First-principles data

At the DFT (PBEsol) level, the (100) surface of SrAg2As2 in P4/nmm (4.4 Å film) shows a mean nearest-neighbor separation of 2.664 Å, a slab thickness d between the centres of the outermost atoms of 2.917 Å and a minimum distance between any two atoms of 2.521 Å.